Calculated properties

Compound  Space group  Case  Theory  Remark  Result
In₈GaBi₂  Immm  (010) face, slab thickness = 8.0 Å  vdW-DF3-opt1  doubtful  density of electronic states g(E) within roughly 0.2 eV on either side of the Fermi level 0.432 states/eV per atom
Sr₂Pt₄Si₃  I-4m2  (100) face, slab thickness = 4.1 Å  hybrid DFT (HSE06)  -  density of electronic states g(E) within roughly 0.2 eV on either side of the Fermi level 0.365 states/eV per atom
4H-Ag  P63/mmc  -  BLYP  -  density of electronic states g(E) within roughly 0.4 eV on either side of the Fermi level 0.272 states/eV per atom
PdNb₂S₂Se₄  C2/m  neutral selenium vacancy defect (next to 2 Nb and 1 Pd), periodic cell with 27 atoms  TM  -  density of electronic states g(E) within roughly 0.4 eV on either side of the Fermi level 0.349 states/eV per atom
FeCoNi₄  Pmm2  -  DFT (r2SCAN)  -  net magnetization 1.26 μB/atom
Li₂TiN₂  P-3m1  (11-20) face, slab thickness = 6.1 Å  rev-vdW-DF2  -  ionization potential 4.07 eV
Sn2Si9C  P3m1  Co substituting for Si (site 6 of 9), 1 in 27  MACE-MPA-0 (machine-learned potential)  -  substitution energy E_sub 0.87 eV
YPt₄GaAl₂  R-3m  substitutional zinc on the gallium site, 1-in-4 replacement  DFT (r2SCAN)  -  a 4.252 angstrom; length of lattice vector c 25.84 angstrom; avg. dopant–NN distance (8 neighbors) 2.582 angstrom; change in average atomic volume -0.340 %